First-principles data

According to DFT-PBE, orthorhombic Lu₂InAl₂As in Amm2, no. 38 has a formation energy from the elements of -0.48 eV atom⁻¹.

According to DFT-r2SCAN, the orthorhombic sodium tellurite (100) surface in Pma2, no. 28 (d_slab = 5.3 Å) has an E_vac − E_VBM of 4.07 eV.

At the DFT-HSE06 level, orthorhombic Li₂PdH₂ in Fmmm, no. 69 shows a calculated band gap Eg of 0.00 eV.

At the DFT-PBE level, the anti-NiAs-type niobium nitride (101̄0) surface (d_slab = 7.7 Å) (remark: doubtful: it includes the strain energy of another functional's geometry) shows a specific surface energy of 2.09 J m-2.

According to PW91, the (001) surface of rock-salt PbSe in Fm-3m (15.3 Å film) has an electron affinity of 3.80 eV. In the lab, PbSe (Fm-3m) shows an electron affinity of 4.2 eV.

According to DFT-PBE, the (11-20) surface of GdYSb2 in R-3m (4.4 Å film) has a specific surface energy of 0.85 J m-2.

At the DFT-PBEsol level, the tetragonal TiVO₄ (100) surface in P4̄2₁m, no. 113 (d_slab = 9.1 Å) (remark: doubtful) shows an E_vac − EF of 5.58 eV.

At the SevenNet-l3i5 (machine-learned potential) level, the trigonal Ti₄Al₂CN (101̄0) surface in P3̄m1, no. 164 (d_slab = 10.4 Å) shows a specific surface energy of 2.00 J m-2.

According to DFT-PBE, MnVO4 in Pmn21 has a formation energy from the elements of -1.98 eV atom⁻¹.

According to DFT-PBEsol, I substituting for Te in a sheet of WTe2 (1 in 24) (remark: doubtful) has a ΔE_sub of 1.04 eV.

At the PBE+D3 level, a neutral In-on-As antisite defect (In_As) in cubic In₃GaAs₄ in P4̄3m, no. 215 (supercell size: 32 atoms, reference: pure elements) (remark: doubtful: it includes the strain energy of another functional's geometry) shows an energy of formation of 2.03 eV.

According to DFT-PBEsol, the (11-20) surface of RuPt in P-6m2 (6.8 Å film) has an average DOS within approximately ±0.2 eV of the Fermi level of 1.499 states/eV per atom.

At the DFT (LDA) level, ε-zirconium dihydride in I4/mmm, no. 139 shows an average DOS within approximately ±0.4 eV of the Fermi level of 0.258 states/eV per atom.

At the MS2 level, hexagonal Ti₂GaAs₃ in P6̄m2, no. 187 shows an average DOS within approximately ±0.4 eV of the Fermi level of 0.541 states/eV per atom.

According to DFT-PBE, the trigonal Hg₂SSe (112̄0) surface in P3m1, no. 156 (d_slab = 8.7 Å) has an electron affinity of 4.72 eV.

At the PBE+D3(BJ) level, 1T-TiS2 in P-3m1 shows an average DOS within approximately ±0.4 eV of the Fermi level of 0.214 states/eV per atom.